Computed values

According to r²SCAN, the 193Ir Mössbauer effect in La4Ir2Sn (Cmcm) has an Ir Mössbauer isomer shift with respect to iridium metal of 3.59 mm/s. According to r²SCAN, the 193Ir Mössbauer effect in LaIrC (P42/mmc) has an Ir Mössbauer isomer shift with respect to iridium metal of 1.83 mm/s. According to r²SCAN, the 193Ir Mössbauer effect in DyIrSi (Pnma) has an Ir Mössbauer isomer shift with respect to iridium metal of 0.41 mm/s. According to r²SCAN, the 193Ir Mössbauer spectrum of Sr4FeIrO8 (Cmmm) has an Ir Mössbauer isomer shift with respect to iridium metal of -0.04 mm/s. At the r2SCAN+rVV10 level, the 193Ir Mössbauer effect in TiIrSe4 (C2/m) shows an Ir Mössbauer isomer shift with respect to iridium metal of -0.82 mm/s. At the r²SCAN level, the 193Ir Mössbauer effect in MgTiRuIr (F-43m) shows an Ir Mössbauer isomer shift with respect to iridium metal of 0.91 mm/s and a quadrupole splitting ΔEQ of Ir of 0.00 mm/s. According to r²SCAN, the 193Ir Mössbauer effect in Y3IrSn (Cmcm) has an Ir Mössbauer isomer shift with respect to iridium metal of 3.28 mm/s. According to r²SCAN, the 193Ir Mössbauer effect in SmIr2Si2 (I4/mmm) has an Ir Mössbauer isomer shift with respect to iridium metal of -0.10 mm/s.